First-principles data

Within CCSD(T)//ωB97X-D3(BJ), the gas-phase dissociation AlMe2(CF3) → AlMe(CF3) + CH3 (remark: not checked against measurements) is found to have a bond dissociation energy at 0 K of 3.58 eV.
IO2 → IO + O (gas phase) was studied in B2GP-PLYP-D3(BJ)//ωB97X-D3(BJ) (remark: not checked against measurements), where its bond dissociation energy at 0 K equals 2.56 eV.
Within r2SCAN-D4//ωB97X-D3(BJ), the gas-phase dissociation Rh(Me-amd)(C2H4) → Rh(C2H4) + Me-amd (Me-amd: N,N'-dimethylacetamidinato) (remark: not checked against measurements) is found to have a bond dissociation energy at 0 K of 3.16 eV.
Within PBE0-D3(BJ)//ωB97X-D3(BJ), the gas-phase dissociation Ru(dmae) → Ru + dmae (dmae: 2-dimethylaminoethoxo) (remark: not checked against measurements; a ground state's spin is unsure; an atom's spin-orbit lowering may be too small) is found to have a bond dissociation energy at 0 K of 2.93 eV.
Within r2SCAN-D4//ωB97X-D3(BJ), the gas-phase dissociation SnH2(NH3) → SnH(NH3) + H (remark: not checked against measurements) is found to have a bond dissociation energy at 0 K of 2.69 eV.
Within r2SCAN-D4//ωB97X-D3(BJ), the gas-phase atomization of VF to V + F (remark: not checked against measurements; a ground state's spin is unsure) is found to have a bond dissociation energy at 0 K of 6.23 eV.
the gas-phase dissociation WO2Me → W(O)Me + O was studied in B2GP-PLYP-D3(BJ)//ωB97X-D3(BJ) (remark: not checked against measurements), where its bond dissociation energy at 0 K equals 7.65 eV.
Within r2SCAN-D4//ωB97X-D3(BJ), the gas-phase dissociation Ta(O)Me2 → TaMe2 + O (remark: not checked against measurements) is found to have a bond dissociation energy at 0 K of 8.42 eV.
the gas-phase dissociation C5Me5H → C9H13 (SMILES CC1=C(C)C(C)=C(C)[CH]1) + CH3 (parent molecule: pentamethylcyclopentadiene) was studied in ωB97M-V//ωB97X-D3(BJ) (remark: not checked against measurements), where its bond dissociation energy at 0 K equals 2.87 eV.
the gas-phase dissociation SnMe3(CH2SiMe3) → SnMe2(CH2SiMe3) + CH3 was studied in B2GP-PLYP-D3(BJ)//ωB97X-D3(BJ) (remark: not checked against measurements), where its bond dissociation energy at 0 K equals 2.91 eV.
Within B2GP-PLYP-D3(BJ)//ωB97X-D3(BJ), the gas-phase dissociation SbH2(SMe) → SbH(SMe) + H (remark: not checked against measurements) is found to have a bond dissociation energy at 0 K of 2.56 eV.
Within PBE0-D3(BJ)//ωB97X-D3(BJ), SiH3O → SiH3 + O (gas phase) (parent molecule: siloxy radical) (remark: not checked against measurements) is found to have a bond dissociation energy at 0 K of 4.48 eV.
Within B2GP-PLYP-D3(BJ)//ωB97X-D3(BJ), WO2H2 → W(O)H2 + O (gas phase) (remark: not checked against measurements) is found to have a bond dissociation energy at 0 K of 7.71 eV.
the gas-phase dissociation BMe2Cl → BMeCl + CH3 was studied in CCSD(T)//ωB97X-D3(BJ) (remark: not checked against measurements), where its bond dissociation energy at 0 K equals 4.45 eV.
Within B2GP-PLYP-D3(BJ)//ωB97X-D3(BJ), the gas-phase dissociation GaMe(CF3) → Ga(CF3) + CH3 (remark: not checked against measurements) is found to have a bond dissociation energy at 0 K of 1.28 eV.
the gas-phase dissociation GeMe3(NHMe) → GeMe3 + NHMe was studied in B2GP-PLYP-D3(BJ)//ωB97X-D3(BJ) (remark: not checked against measurements), where its bond dissociation energy at 0 K equals 3.51 eV.